{"compound": "SiF4 bound to hydroxylated bixbyite-phase Y2O3(111), areal density of bridging OH 3.1/nm²", "system": "intact molecule, surface coverage 0.52 nm^-2", "method": "r²SCAN+rVV10", "shortest F-Y bond length between adsorbate and surface [Å]": 2.40, "shortest Si-O bond length between adsorbate and surface [Å]": 1.64, "maximum adsorption-induced Si–F bond length change [Å]": 0.155}